According to transition-state theory on optB88-vdW//r2SCAN+rVV10, butanal adsorbed on amorphous SiO2 surface with an OH density of 4.1 nm⁻² (at a gas pressure of 10 Pa, in a 1.45 nm² simulation cell) (remark: not checked against measurements; one patch of a glass that a learned potential made; the slab has a lower form) has a log10 of the fractional coverage of physisorbed or chemisorbed intact molecules in equilibrium with the gas at 250 °C, not counting reactions of -1.5.